Compound & Space group & System & Theory & Remark & Electron band mass [m0] & experiment \\
\hline
Ge3 O8 Sn5 & Cm, monoclinic & pressurized to 1 GPa & rev-vdW-DF2 & - & 0.38 & - \\
molybdenum(IV) telluride (MoTe2) & - & nanosheet, biaxial strain ε_∥ = -1% & MS2 & - & 0.52 & - \\
zinc blende carborundum & - & - & DFT-PBE & - & 0.29 & electron mass 0.31 m_e (zincblende) \\
F3 Mo1 N3 Te1 & Cm, monoclinic & - & rev-vdW-DF2 & - & 0.26 & - \\
hafnium orthosilicate (HfSiO4) & I41md, tetragonal & - & DFT (LDA) & doubtful: the result may have an error that comes from the set-up or the analysis & 0.71 & - \\
LiCdP & F-43m & on the lattice of LiZnP & r²SCAN+rVV10 & - & 0.33 & - \\
colquiriite lithium calcium hexafluoroaluminate & - & +0.75% (0001) biaxial strain & DFT-PBEsol & - & 0.58 & - \\
Ge1 O8 Si1 Sn2 & Cmm2, orthorhombic & -1% (001) biaxial strain & DFT-PBE & - & 0.22 & - \\
B2 Ga1 N2 P1 & P3m1, trigonal & - & TASK & - & 0.39 & - \\
Ba3 Nb2 O9 Sr1 & P63/mmc, hexagonal & - & LAK & doubtful & 1.17 & - \\
Ba1 Ca1 O6 Ti2 & P4/mmm, tetragonal & pressurized to 12 GPa & GLLB-SC & - & 0.70 & - \\
BST 50/50 (BaSrTi2O6) & Fm-3m, cubic & -1.5% [111] uniaxial strain & DFT-PBEsol & - & 0.55 & - \\
Mg1 O6 Zn5 & Cm, monoclinic & biaxially strained by +1.6% in the (001) plane, cell otherwise fixed & DFT (LDA) & - & 0.17 & - \\
Cd1 Mg4 O6 Zn1 & Pm, monoclinic & +0.5% (001) biaxial strain & DFT-PBE & - & 0.28 & - \\
Bi2S3 & - & sheet, +2% biaxial strain in its plane & DFT-r2SCAN & - & 0.16 & - \\
B2 S2 Te1 & I41md, tetragonal & pressurized to 4.5 GPa & DFT-PBE & doubtful & 1.09 & - \\